Task: estimate the r2SCAN+SOC result for CuRu5Pt2Zn2 (C2) (remark: doubtful: it includes the strain energy of another functional's geometry).
Answer: enthalpy of formation 0.08 eV per atom

Q: What does DFT-r2SCAN give for orthorhombic TiTa2Ge6 (C222)?
A: The enthalpy of formation is -0.28 eV per atom.

Task: estimate the MACE-MPA-0 (machine-learned potential) result for orthorhombic La2PbO5 (Pbam).
Answer: enthalpy of formation -2.65 eV per atom

Q: What does r2SCAN+D4 give for monoclinic ZnPSeS2 (C2/m)?
A: The enthalpy of formation is -0.52 eV per atom.

Q: What does DFT-r2SCAN give for orthorhombic Zr3MoN6 (Cmc21)?
A: The enthalpy of formation is -1.43 eV per atom.

Task: estimate the DFT-r2SCAN result for CrMnSe4 (P2/m) (remark: doubtful: it includes the strain energy of another functional's geometry).
Answer: enthalpy of formation -0.68 eV per atom

Q: What does DFT-PBEsol give for monoclinic Li8Te3SeO16 (P2)?
A: The enthalpy of formation is -1.58 eV per atom.

Task: estimate the DFT-r2SCAN result for monoclinic MgCdHf2Pt3 (Pm).
Answer: enthalpy of formation -0.88 eV per atom

Task: estimate the MACE-MPA-0 (machine-learned potential) result for orthorhombic Ca2YAu2AgIn3 (Amm2).
Answer: enthalpy of formation -0.62 eV per atom

Q: What does DFT-PBEsol give for monoclinic Ba3Cu4Sb4 (C2/m)?
A: The enthalpy of formation is -0.59 eV per atom.

Task: estimate the DFT-r2SCAN result for Cu4ZnHgGe2S2Se6 (Cm).
Answer: enthalpy of formation -0.39 eV per atom

Q: What does DFT-r2SCAN give for CoRhAs2P2 (Pc)?
A: The enthalpy of formation is -0.53 eV per atom.

Q: What does PET-OMAD-S (machine-learned potential) give for rhombohedral GaAl3P3Bi (R3m)?
A: The enthalpy of formation is -0.28 eV per atom.

Q: What does r2SCAN+D3(BJ) give for monoclinic Hf2SSe3 (P21/m)?
A: The enthalpy of formation is -1.64 eV per atom.

Task: estimate the r2SCAN+SOC result for ZrAg4 (Immm) (remark: doubtful: it includes the strain energy of another functional's geometry).
Answer: enthalpy of formation -0.02 eV per atom

Q: What does DFT-r2SCAN give for monoclinic AlIn4P2Sb3 (Cm)?
A: The enthalpy of formation is -0.28 eV per atom.

Q: What does DFT-HSE06 give for orthorhombic HfAgAu3 (Amm2)?
A: The enthalpy of formation is -0.26 eV per atom.

Q: What does PET-OMat-S (machine-learned potential) give for Sr4Ca2Pt3Li3 (P1)?
A: The enthalpy of formation is -0.51 eV per atom.

Q: What does MACE-MPA-0+D3(BJ) (machine-learned potential) give for rhombohedral Bi2S2Te (R-3m)?
A: The enthalpy of formation is -0.35 eV per atom.

Q: What does DFT-r2SCAN give for tetragonal PbCd4Te5 (I4/m)?
A: The enthalpy of formation is -0.41 eV per atom.

Task: estimate the DFT-r2SCAN result for rhombohedral Au6Zn8Ga (R-3).
Answer: enthalpy of formation -0.20 eV per atom

Task: estimate the DFT-PBEsol result for tetragonal BaPt2Al2 (I4/mmm).
Answer: enthalpy of formation -0.89 eV per atom

Task: estimate the DFT-HSE06 result for trigonal BaSrPt (P3m1) (remark: doubtful: it includes the strain energy of another functional's geometry).
Answer: enthalpy of formation -0.68 eV per atom

Task: estimate the PET-OMat-S (machine-learned potential) result for monoclinic ZrTaSnSe6 (Cm) (remark: doubtful: it includes the strain energy of another functional's geometry).
Answer: enthalpy of formation -0.80 eV per atom